Ta₂NbSb (space group P4₂/mmc), neutral V_Nb center, 32-atom host supercell, chemical potentials taken from the elemental phases
functional: PET-MAD-S 1.6 (machine-learned potential)
energy of formation: 2.6 eV

Hf₄NiAl (space group P4/mcc), neutral V_Hf center, 24-atom host supercell, chemical potentials taken from the elemental phases
functional: MACE-MPA-0 (machine-learned potential)
energy of formation: 2.6 eV

YScAs₂O₈ (space group I4̄m2), neutral Y_Sc center, 48-atom host supercell, chemical potentials taken from the elemental phases
functional: AM05
remark: doubtful: it includes the strain energy of another functional's geometry
energy of formation: -1.0 eV

YFe2O4 (space group C2/m), neutral Fe interstitial, 28-atom cell, from the pure elements
functional: GGA-PBEsol
remark: doubtful
energy of formation: 1.9 eV

Sr₂Pd₃Ge (space group R3̄m), neutral V_Pd center, 24-atom host supercell, chemical potentials taken from the elemental phases
functional: TPSS
remark: doubtful: it includes the strain energy of another functional's geometry
energy of formation: 1.6 eV

CaYPd₆ (space group P6̄m2), neutral Yᵢ center, 24-atom host supercell, chemical potentials taken from the elemental phases
functional: GGA-PBEsol
remark: doubtful: the cell, or its vacuum, may be too small for this result
energy of formation: 1.9 eV

YScPd₂ (space group Fm3̄m), neutral Pd_Y center, 32-atom host supercell, chemical potentials taken from the elemental phases
functional: PET-OMat-S (machine-learned potential)
energy of formation: 0.7 eV

Cu₆Zn₅Ge (space group P2/m), neutral V_Cu center (next to 4 Cu, 2 Ge and 6 Zn), 24-atom host supercell, chemical potentials taken from the elemental phases
functional: r²SCAN
energy of formation: 0.4 eV

Cd₃HgZn₂Se₆ (space group Cm), neutral V_Se center (next to 2 Cd, 1 Hg and 1 Zn), 36-atom host supercell, chemical potentials taken from the elemental phases
functional: r²SCAN
energy of formation: 2.0 eV

ScZnCrO4 (space group Imma), neutral Zn-on-Sc antisite, 28-atom cell, from the pure elements
functional: GGA-PBEsol
energy of formation: 5.6 eV

Sc₆Ag₅Cu (space group Immm), neutral V_Sc center (next to 7 Ag, 1 Cu and 6 Sc), 24-atom host supercell, chemical potentials taken from the elemental phases
functional: GGA-PBEsol
energy of formation: 1.8 eV

Sr₂Pt₃AuAs₄ (space group P4̄m2), neutral Sr_Au center, 40-atom host supercell, chemical potentials taken from the elemental phases
functional: HSE
remark: doubtful: it includes the strain energy of another functional's geometry
energy of formation: -0.3 eV

CaCuPtGe2 (space group I-4m2), neutral Pt-on-Ge antisite, 25-atom cell, from the pure elements
functional: HSE
remark: doubtful: it includes the strain energy of another functional's geometry
energy of formation: 0.0 eV

Ag2CuSnTe4 (space group I-42m), neutral H interstitial, 32-atom cell, from the pure elements
functional: HSE
remark: doubtful: it includes the strain energy of another functional's geometry
energy of formation: 0.2 eV

Cd₃HgZn₂Te₆ (space group P3m1), neutral V_Cd center (site 3 of 3), 36-atom host supercell, chemical potentials taken from the elemental phases
functional: r²SCAN
remark: doubtful: it includes the strain energy of another functional's geometry
energy of formation: 2.2 eV

HfTi₆SiC₄ (space group P6̄m2), neutral V_Ti center (site 2 of 3), 48-atom host supercell, chemical potentials taken from the elemental phases
functional: GGA-PBEsol
energy of formation: 5.0 eV